triclinic WNa4O5 in P-1, triclinic by DFT (r2SCAN) => magnetization M 0.0 Bohr magnetons per atom
monoclinic Sn2Cd2As3N in C2, monoclinic by DFT (r2SCAN) => magnetization M 0.0 Bohr magnetons per atom
tetragonal CrGeSbO6 in P42nm, tetragonal by r²SCAN+U => magnetization M 0.0 Bohr magnetons per atom
tetragonal Al3FeSc4 in P4/mmm, tetragonal by DFT (r2SCAN) (remark: the magnetic order is undecided) => magnetization M 0.0 Bohr magnetons per atom
orthorhombic Zr2YN in Cmmm, orthorhombic by DFT (r2SCAN) => magnetization M 0.0 Bohr magnetons per atom
monoclinic sodium cyanate in Cm, monoclinic by DFT (r2SCAN) => magnetization M 0.0 Bohr magnetons per atom
cubic mercury chromite in Fd-3m, cubic by r²SCAN+U => magnetization M 0.9 Bohr magnetons per atom
trigonal V2SnO6 in P-31m, trigonal by DFT (r2SCAN) => magnetization M 0.2 Bohr magnetons per atom
half-Heusler CoNbSb by DFT (r2SCAN) => magnetization M 0.3 Bohr magnetons per atom
cubic Fe2Ta4N in Fd-3m, cubic by DFT (r2SCAN) => magnetization M 0.6 Bohr magnetons per atom
hexagonal TlAu5 in P6/mmm, hexagonal by DFT (r2SCAN) => magnetization M 0.0 Bohr magnetons per atom
tetragonal AlMg2AgTe4 in I-42m, tetragonal by r²SCAN+rVV10 => magnetization M 0.0 Bohr magnetons per atom
Fe4Pt in R-3m by DFT (r2SCAN) => magnetization M 2.4 Bohr magnetons per atom
4H-ZnS in P63mc by DFT (r2SCAN) => magnetization M 0.0 Bohr magnetons per atom
MgZr5In3 in P63/mcm by DFT (r2SCAN) => magnetization M 0.0 Bohr magnetons per atom
orthorhombic Rh3Mg2Si in Cmmm, orthorhombic by DFT (r2SCAN) => magnetization M 0.0 Bohr magnetons per atom
orthorhombic RaSbO2Br in Cmcm, orthorhombic by r²SCAN+rVV10 => magnetization M 0.0 Bohr magnetons per atom
monoclinic NiCu2SiO5 in C2/c, monoclinic by r²SCAN+U => magnetization M 0.0 Bohr magnetons per atom
monoclinic InPt in C2/m, monoclinic by DFT (r2SCAN) => magnetization M 0.0 Bohr magnetons per atom
CaLaAlO4 in I4mm by DFT (r2SCAN) => magnetization M 0.0 Bohr magnetons per atom
trigonal V3K3O8 in P-3m1, trigonal by r²SCAN+U => magnetization M 0.0 Bohr magnetons per atom
rhombohedral HgMg4S5 in R3m, rhombohedral by hybrid DFT (HSE06) => magnetization M 0.0 Bohr magnetons per atom
orthorhombic MoVSc in Imma, orthorhombic by DFT (r2SCAN) => magnetization M 0.0 Bohr magnetons per atom
RbAlP in C2/m by DFT (r2SCAN) => magnetization M 0.0 Bohr magnetons per atom